amorphous phase of In-Ga-Zn-O with 1:3:6 cation stoichiometry, O atom (bonded to 3 Ga and 1 Zn; to 2 Ga and 1 Zn without the defect; 3.00 Å from the defect) at interstitial H (charge -1; as H on metal; nearest metals Zn at 1.6 Å, Ga at 2.4 Å, Zn at 2.8 Å, Zn at 2.9 Å and Zn at 3.0 Å)
functional: r2SCAN
remark: not checked against measurements; a learned potential made the glass; usually not the lowest form at this charge; without the cell's charged background, about 0.2 eV higher per unit of positive charge; with the core hole its sign may differ
initial-state chemical shift of the O 1s binding energy from its mean in the defect-free film: 0.22 eV
O 1s binding energy shift in the initial-state approximation, relative to the same atom without the defect: 0.18 eV

InGaZnO4 (amorphous, low density, 5.24 g/cm³), O atom (neighbours Ga at 1.83 Å (which has 4 O), Zn at 1.88 Å (3 O), Zn at 1.90 Å (3 O); 3.32 Å from the defect) at an O vacancy holding one H (charge +1; as H on metal; the missing O was bonded to 1 In and 2 Zn; nearest metals Zn at 1.8 Å, In at 2.2 Å, Zn at 2.9 Å, Ga at 3.1 Å and Ga at 3.2 Å)
functional: r2SCAN
remark: not checked against measurements; a learned potential made the glass; without the cell's charged background, about 0.2 eV higher per unit of positive charge; with the core hole its sign may differ
initial-state chemical shift of the O 1s binding energy from its mean in the defect-free film: 0.70 eV
O 1s binding energy shift in the initial-state approximation, relative to the same atom without the defect: 0.65 eV

amorphous phase of In-Ga-Zn-O with 2:3:1 cation stoichiometry, O atom (bonded to 2 In and 1 Ga; 3.06 Å from the defect) at an O vacancy holding one H (charge -1; as H on metal; the missing O was bonded to 2 In and 1 Ga; nearest metals Ga at 1.8 Å, In at 2.2 Å, In at 2.2 Å, Ga at 3.4 Å and In at 3.5 Å)
functional: r2SCAN
remark: not checked against measurements; a learned potential made the glass; it may ionize in a larger cell; metals trap two of the electrons, and in HSE06 such forms are almost never as stable as charge +1; includes a lasting rearrangement of the glass; without the cell's charged background, about 0.2 eV higher per unit of positive charge; with the core hole its sign may differ
initial-state chemical shift of the O 1s binding energy from its mean in the defect-free film: -0.22 eV
O 1s binding energy shift in the initial-state approximation, relative to the same atom without the defect: 0.04 eV

amorphous phase of In-Ga-Zn-O with 1:1:2 cation stoichiometry, O atom (bonded to 1 In, 1 Ga and 2 Zn; 3.96 Å from the defect) at an O vacancy (charge +2; the missing O was bonded to 1 In, 1 Ga and 2 Zn; nearest metals Zn at 1.7 Å, In at 2.3 Å, Ga at 2.5 Å, Zn at 3.1 Å and Zn at 3.3 Å)
functional: r2SCAN
remark: not checked against measurements; a learned potential made the glass; includes a lasting rearrangement of the glass; without the cell's charged background, about 0.2 eV higher per unit of positive charge; with the core hole its sign may differ
initial-state chemical shift of the O 1s binding energy from its mean in the defect-free film: -0.01 eV
O 1s binding energy shift in the initial-state approximation, relative to the same atom without the defect: 0.10 eV

amorphous In-Zn oxide (In:Zn = 1:1), O atom (bonded to 2 In and 1 Zn; 1.67 Å from the defect) at interstitial H (charge -1; as a hydroxyl; nearest metals Zn at 2.5 Å, Zn at 2.5 Å, Zn at 2.6 Å, In at 2.6 Å and In at 2.6 Å)
functional: r2SCAN
remark: not checked against measurements; a learned potential made the glass; metals trap two of the electrons, and in HSE06 such forms are almost never as stable as charge +1; without the cell's charged background, about 0.2 eV higher per unit of positive charge; with the core hole its sign may differ
initial-state chemical shift of the O 1s binding energy from its mean in the defect-free film: -0.56 eV
O 1s binding energy shift in the initial-state approximation, relative to the same atom without the defect: 0.22 eV

amorphous In-Ga-Zn oxide (In:Ga:Zn = 1:2:1), O atom (bonded to 1 In, 2 Ga and 1 Zn; 3.74 Å from the defect) at interstitial H (charge +1; as a hydroxyl; nearest metals Zn at 2.5 Å, Zn at 2.5 Å, Zn at 2.5 Å, Ga at 3.2 Å and Ga at 3.2 Å)
functional: r2SCAN
remark: not checked against measurements; a learned potential made the glass; without the cell's charged background, about 0.2 eV higher per unit of positive charge; with the core hole its sign may differ
initial-state chemical shift of the O 1s binding energy from its mean in the defect-free film: 0.17 eV
O 1s binding energy shift in the initial-state approximation, relative to the same atom without the defect: 0.05 eV

amorphous phase of In-Ga-Zn-O with 3:2:1 cation stoichiometry, O atom (bonded to 1 In, 2 Ga and 1 Zn; 2.84 Å from the defect) at an O vacancy holding two H (charge +2; as one H on metal and a hydroxyl; the missing O was bonded to 2 In, 1 Ga and 1 Zn; nearest metals Ga at 1.9 Å, Zn at 2.4 Å, In at 2.7 Å, In at 3.0 Å and In at 3.7 Å)
functional: r2SCAN
remark: not checked against measurements; a learned potential made the glass; without the cell's charged background, about 0.2 eV higher per unit of positive charge; with the core hole its sign may differ
initial-state chemical shift of the O 1s binding energy from its mean in the defect-free film: 1.50 eV
O 1s binding energy shift in the initial-state approximation, relative to the same atom without the defect: 0.38 eV

amorphous phase of In-Ga-Zn-O with 5:1:6 cation stoichiometry, O atom (bonded to 4 In; 3.31 Å from the defect) at an O vacancy holding two H (charge 0; as two H on metals; the missing O was bonded to 1 In and 3 Zn; nearest metals Zn at 1.9 Å, Zn at 1.9 Å, In at 2.1 Å, Zn at 2.2 Å and In at 3.6 Å)
functional: r2SCAN
remark: not checked against measurements; a learned potential made the glass; with the core hole its sign may differ
initial-state chemical shift of the O 1s binding energy from its mean in the defect-free film: 0.08 eV
O 1s binding energy shift in the initial-state approximation, relative to the same atom without the defect: -0.04 eV

amorphous In-Ga-Zn oxide (In:Ga:Zn = 2:2:1), O atom (neighbours Ga at 1.78 Å (which has 4 O), In at 2.06 Å (5 O); 2.62 Å from the defect) at interstitial H (charge -1; as H on metal; nearest metals In at 1.8 Å, In at 1.9 Å, Ga at 2.7 Å, Ga at 3.2 Å and In at 3.4 Å)
functional: r2SCAN
remark: not checked against measurements; a learned potential made the glass; usually not the lowest form at this charge; without the cell's charged background, about 0.2 eV higher per unit of positive charge; with the core hole its sign may differ
initial-state chemical shift of the O 1s binding energy from its mean in the defect-free film: -0.72 eV
O 1s binding energy shift in the initial-state approximation, relative to the same atom without the defect: -0.84 eV

amorphous In-Ga-Zn oxide (In:Ga:Zn = 2:1:1), O atom (bonded to 2 In and 2 Zn; 3.94 Å from the defect) at an O vacancy holding two H (charge +2; as one H on metal and a hydroxyl; the missing O was bonded to 3 In; nearest metals In at 1.9 Å, In at 2.1 Å, In at 2.3 Å, In at 3.1 Å and Ga at 3.3 Å)
functional: r2SCAN
remark: not checked against measurements; a learned potential made the glass; without the cell's charged background, about 0.2 eV higher per unit of positive charge; with the core hole its sign may differ
initial-state chemical shift of the O 1s binding energy from its mean in the defect-free film: 0.89 eV
O 1s binding energy shift in the initial-state approximation, relative to the same atom without the defect: 0.04 eV

amorphous oxide of In and Zn in the atomic ratio 5:1, O atom (bonded to 4 In; 3.09 Å from the defect) at an O vacancy (charge 0; the missing O was bonded to 3 In and 1 Zn; nearest metals In at 1.8 Å, Zn at 2.4 Å, In at 2.6 Å, In at 2.7 Å and In at 3.0 Å)
functional: r2SCAN
remark: not checked against measurements; a learned potential made the glass; it may ionize in a larger cell; with the core hole its sign may differ
initial-state chemical shift of the O 1s binding energy from its mean in the defect-free film: 0.00 eV
O 1s binding energy shift in the initial-state approximation, relative to the same atom without the defect: 0.11 eV

amorphous In-Ga-Zn oxide (In:Ga:Zn = 5:1:3), O atom (bonded to 3 In and 1 Zn; 2.46 Å from the defect) at interstitial H (charge -1; as H on metal; nearest metals In at 1.9 Å, In at 2.1 Å, Ga at 2.2 Å, Zn at 3.0 Å and Zn at 3.1 Å)
functional: r2SCAN
remark: not checked against measurements; a learned potential made the glass; usually not the lowest form at this charge; without the cell's charged background, about 0.2 eV higher per unit of positive charge; with the core hole its sign may differ
initial-state chemical shift of the O 1s binding energy from its mean in the defect-free film: -0.34 eV
O 1s binding energy shift in the initial-state approximation, relative to the same atom without the defect: -0.21 eV

amorphous phase of In-Ga-Zn-O with 10:1:1 cation stoichiometry, O atom (bonded to 2 In and 2 Zn; 3.40 Å from the defect) at an O vacancy holding two H (charge +2; as one H on metal and a hydroxyl; the missing O was bonded to 2 In, 1 Ga and 1 Zn; nearest metals In at 2.1 Å, Zn at 2.2 Å, In at 2.2 Å, Ga at 2.4 Å and Ga at 3.7 Å)
functional: r2SCAN
remark: not checked against measurements; a learned potential made the glass; without the cell's charged background, about 0.2 eV higher per unit of positive charge; with the core hole its sign may differ
initial-state chemical shift of the O 1s binding energy from its mean in the defect-free film: -0.31 eV
O 1s binding energy shift in the initial-state approximation, relative to the same atom without the defect: 0.17 eV

amorphous In-Zn oxide (In:Zn = 1:5), O atom (bonded to 1 In and 3 Zn; 3.35 Å from the defect) at an O vacancy (charge +2; the missing O was bonded to 4 Zn; nearest metals Zn at 1.9 Å, Zn at 2.3 Å, Zn at 2.3 Å, Zn at 2.6 Å and Zn at 3.1 Å)
functional: r2SCAN
remark: not checked against measurements; a learned potential made the glass; without the cell's charged background, about 0.2 eV higher per unit of positive charge; with the core hole its sign may differ
initial-state chemical shift of the O 1s binding energy from its mean in the defect-free film: 0.14 eV
O 1s binding energy shift in the initial-state approximation, relative to the same atom without the defect: 0.05 eV

amorphous oxide of In and Ga in the atomic ratio 3:1, O atom (bonded to 1 In and 2 Ga; 3.83 Å from the defect) at an O vacancy holding two H (charge +2; as one H on metal and a hydroxyl; the missing O was bonded to 3 In; nearest metals In at 1.8 Å, In at 2.2 Å, In at 2.3 Å, In at 3.7 Å and In at 3.7 Å)
functional: r2SCAN
remark: not checked against measurements; a learned potential made the glass; without the cell's charged background, about 0.2 eV higher per unit of positive charge; with the core hole its sign may differ
initial-state chemical shift of the O 1s binding energy from its mean in the defect-free film: -0.09 eV
O 1s binding energy shift in the initial-state approximation, relative to the same atom without the defect: 0.11 eV

amorphous phase of In-Ga-Zn-O with 2:1:2 cation stoichiometry, O atom (bonded to 3 In and 1 Ga; 3.02 Å from the defect) at an O vacancy (charge 0; the missing O was bonded to 1 In, 1 Ga and 1 Zn; nearest metals Ga at 1.6 Å, Zn at 1.6 Å, In at 2.0 Å, In at 3.5 Å and Ga at 3.6 Å)
functional: r2SCAN
remark: not checked against measurements; a learned potential made the glass; with the core hole its sign may differ
initial-state chemical shift of the O 1s binding energy from its mean in the defect-free film: 0.28 eV
O 1s binding energy shift in the initial-state approximation, relative to the same atom without the defect: 0.11 eV

amorphous phase of In-Ga-Zn-O with 4:2:3 cation stoichiometry, O atom (neighbours Zn at 1.93 Å (which has 4 O), Zn at 1.96 Å (5 O), In at 2.12 Å (5 O), Zn at 2.32 Å (5 O)), quenched structure 4, no defects
functional: r2SCAN
remark: not checked against measurements; a learned potential made the glass
initial-state chemical shift of the O 1s binding energy from its mean in the defect-free film: -0.54 eV

amorphous phase of In-Ga-Zn-O with 3:1:2 cation stoichiometry, O atom (bonded to 3 In and 1 Zn; 3.42 Å from the defect) at an O vacancy (charge 0; the missing O was bonded to 2 In, 1 Ga and 1 Zn; nearest metals In at 1.5 Å, In at 1.7 Å, Ga at 2.3 Å, Zn at 2.9 Å and Ga at 3.4 Å)
functional: r2SCAN
remark: not checked against measurements; a learned potential made the glass; includes a lasting rearrangement of the glass; with the core hole its sign may differ
initial-state chemical shift of the O 1s binding energy from its mean in the defect-free film: -0.16 eV
O 1s binding energy shift in the initial-state approximation, relative to the same atom without the defect: -0.04 eV

amorphous phase of In-Ga-Zn-O with 1:3:2 cation stoichiometry, O atom (bonded to 3 Ga; 3.63 Å from the defect) at interstitial H (charge -1; as a hydroxyl; nearest metals Zn at 2.4 Å, In at 2.7 Å, In at 2.8 Å, Ga at 2.8 Å and Ga at 3.0 Å)
functional: r2SCAN
remark: not checked against measurements; a learned potential made the glass; it may ionize in a larger cell; metals trap two of the electrons, and in HSE06 such forms are almost never as stable as charge +1; without the cell's charged background, about 0.2 eV higher per unit of positive charge; with the core hole its sign may differ
initial-state chemical shift of the O 1s binding energy from its mean in the defect-free film: -0.04 eV
O 1s binding energy shift in the initial-state approximation, relative to the same atom without the defect: 0.03 eV